{"compound": "bond scission in SiCl3N(C(CH3)(NCH(CH3)2))(CH(CH3)2)* giving iPr-amd* + SiCl3* on CoSi2(110) with mixed Co/Si termination", "system": "iPr-amd: N,N'-diisopropylacetamidinate", "method": "optB88-vdW//rev-vdW-DF2", "remark": "the same calculation in rev-vdW-DF2 missed its lab check; a lower, chelated state may have been missed; only an estimate, as no saddle converged", "transition-state energy relative to the adsorbed reactant [eV]": 1.03}